First-principles data

At the hybrid DFT (HSE06) level, NaFeTi₃O₈ [Cm, No. 8] shows a theoretical band gap of 3.9 eV.

According to hybrid DFT (HSE06), CaMg₃O₄ [Cmmm, No. 65] has a theoretical band gap of 5.8 eV.

At the DFT (r2SCAN) level, KNaLaNbO5 [P4/nmm] shows a theoretical band gap of 4.0 eV.

According to hybrid DFT (HSE06), double perovskite Ba₂CaTeO₆ has a theoretical band gap of 5.2 eV.

At the evGW0 level, Ba₂O(SeO₄) [C2/m, No. 12] shows a theoretical band gap of 5.0 eV.

According to hybrid DFT (HSE06), LiSi₃P₃ [Pbam, No. 55] has a theoretical band gap of 1.9 eV.

According to hybrid DFT (HSE06), chalcopyrite copper gallium sulfide has a theoretical band gap of 2.1 eV. When it is measured, the band gap is 2.4 eV.

At the hybrid DFT (HSE06) level, BaAl₄Se₇ [Pc, No. 7] shows a theoretical band gap of 3.5 eV.

According to r²SCANh, CaPbZr₂O₆ [Pmc2₁, No. 26] has a theoretical band gap of 4.5 eV.

According to rev-vdW-DF2, Sn5Te6 [R-3m] has a theoretical band gap of 0.0 eV.

At the hybrid DFT (HSE06) level, Sr₂TeCl₂ [P3̄m1, No. 164] shows a theoretical band gap of 3.9 eV.

According to hybrid DFT (HSE06), AgZnInTe3 [Cm] has a theoretical band gap of 1.0 eV.